DFT results

C_O+H near the a-SiO₂/a-InGaZnO₄ interface (model 2), 1.7 Å deep in a-SiO₂, measured from interface 1
functional: HISS
remark: one site in one model; the same calculation in HSE06 missed its lab check
(+1/0) charge transition level above the VBM of amorphous InGaZnO₄: 3.23 eV

O vacancy in the vicinity of the a-InGaZnO₄/a-Al₂O₃ interface, a-Al₂O₃ side, 5.1 Å from interface 2, site with 3 Al nearest neighbors
functional: DFT-r2SCAN
remark: one site in one model; one charge is only metastable; includes a wider rearrangement of the stack; not converged with the cell's size; a lower structure may be missing; the same calculation in HSE06 missed its lab check
(+2/+1) charge transition level above the VBM of amorphous InGaZnO₄: 4.04 eV
(+2/0) charge transition level above the VBM of amorphous InGaZnO₄: 3.17 eV